Formula & Case & Theory & Remark & Result \\
\hline
perovskite BaTiO3 with 1 Zn for Ti and 2 Ta for Ti in 8 formula units & lowest arrangement found, stress-free, space group Cm & HSE06 on r²SCAN+rVV10 geometries & not checked against measurements & computed bandgap 3.5 eV \\
polar Pca2₁ Hf$_{0.5}$Zr$_{0.5}$O$_{2}$ containing Pr on 6.25% of cation sites together with compensating O-site vacancies on 1.56% of O sites & zero stress, single Hf$_{15}$Zr$_{15}$Pr$_{2}$O$_{63}$ SQS cell, homogeneous polarization switching with polar and spacer layers interchanged & HSE06 on r²SCAN+rVV10 geometries & the band's highest image may be no saddle; another path to the same state is lower; 4f levels left out & computed bandgap (at the transition state) 5.0 eV \\
layered hexagonal (held flat) ZnO with Ga on 8.33% of the cation sites and compensating vacancies on 4.17% of the cation sites & stress-free, one quasi-random Zn42Ga4O48 cell & HSE06 on r²SCAN+rVV10 geometries & this method missed its lab check & computed bandgap (counting any defect levels) 2.6 eV \\
wurtzite AlN with Mg on 8.33% of the cation sites and Ti on 8.33% of the cation sites & (0001) film at +2% biaxial strain, one quasi-random Al40Mg4Ti4N48 cell, lowest unconstrained path found for polarization reversal in 48 formula units & HSE06 on r²SCAN+rVV10 geometries & - & computed bandgap (at the transition state) 2.9 eV \\
antipolar o-HfO$_{2}$ (Pbca) with 12.5% Gd cation substitution compensated by 3.12% vacancies on the O sublattice & ε$_{xx}$ = ε$_{yy}$ = -2% referred to the polar phase's (111) plane, this phase's own lowest-energy orientation, one SQS realization, Hf$_{28}$Gd$_{4}$O$_{62}$ & PBEsol & not checked against measurements; 4f levels left out & computed bandgap (counting any defect levels) 4.0 eV \\
van der Waals heterostructure of monolayer HfSe$_{2}$ on polar monolayer Al$_{2}$Se$_{3}$ (α-In$_{2}$Se$_{3}$ structure) & 1×1 on 1×1 unit cells, mismatch taken up by the polar layer, its dipole directed away from HfSe$_{2}$, which is on the side with sixfold coordination & r²SCAN+rVV10 & not checked against measurements & computed bandgap 0.9 eV \\
layered hexagonal AlN alloyed with Zn and Hf (8.33% and 8.33% of the cation sublattice, respectively), flat layers imposed & -2% biaxial strain relative to the wurtzite phase's (0001) plane, one Al$_{40}$Zn$_{4}$Hf$_{4}$N$_{48}$ SQS cell & r²SCAN+rVV10 & the same calculation in HSE06 missed its lab check & computed bandgap (counting any defect levels) 2.6 eV \\
polar orthorhombic (Pca21) Hf0.5Zr0.5O2 with Sc on 12.5% of the cation sites and compensating vacancies on 3.12% of the O sites & clamped to the polar phase's (111) plane at 0% biaxial strain, in its own lowest orientation, one quasi-random Hf14Zr14Sc4O62 cell & r²SCAN+rVV10 & not checked against measurements & computed bandgap (counting any defect levels) 4.1 eV \\